Computed values

Q: What does DFT-LDA give for YPt2Si2(100) surface [P4/nmm, #129] (8.4 Å thick) (remark: doubtful)?
A: The mean density of states in a window of roughly ±0.2 eV centred on E_F is 0.354 states/eV per atom.

Task: estimate the DFT-LDA result for a thin film exposing the (0001) face of Sb (~15 Å thick, outermost Sb replaced by Sn) (remark: doubtful).
Answer: mean density of states in a window of roughly ±0.2 eV centred on E_F 0.638 states/eV per atom

Q: What does PBE+D3(BJ) give for LaIn3(111) surface [Pm-3m, #221] (13.9 Å thick)?
A: The mean density of states in a window of roughly ±0.2 eV centred on E_F is 0.571 states/eV per atom.

Task: estimate the PBEsol+D3(BJ) result for Cu2Al3(10-10) surface [P-3m1, #164] (10.8 Å thick).
Answer: mean density of states in a window of roughly ±0.2 eV centred on E_F 0.387 states/eV per atom

Task: estimate the rev-vdW-DF2 result for Fe2PBr [P4mm, #99].
Answer: mean density of states in a window of roughly ±0.2 eV centred on E_F 0.683 states/eV per atom, mean carrier speed at the Fermi energy 2.468 10⁵ m/s, spin polarization near the Fermi level -23.72 % and largest single-site spin moment (m_max) 2.119 μB

Q: What does DFT-LDA give for Sr(110) surface [Im-3m, #229] (16.5 Å thick) (remark: doubtful)?
A: The mean density of states in a window of roughly ±0.2 eV centred on E_F is 1.064 states/eV per atom.

Q: What does DFT (PBE) give for FeCl2 [R-3m]?
A: The mean density of states in a window of roughly ±0.2 eV centred on E_F is 0.758 states/eV per atom, the mean carrier speed at the Fermi energy is 1.642 10⁵ m/s, the spin polarization near the Fermi level is -100 % and the largest single-site spin moment (m_max) is 3.534 μB.
As measured, it has an ordered moment of 4.5 μB (rhombohedral, for Fe, neutron diffraction).

Task: estimate the r2SCAN meta-GGA result for L12 Fe3Ga(111) surface [Pm-3m, #221] (8.4 Å thick).
Answer: mean density of states in a window of roughly ±0.2 eV centred on E_F 0.692 states/eV per atom, spin polarization near the Fermi level -55.06 % and largest single-site spin moment (m_max) 2.856 μB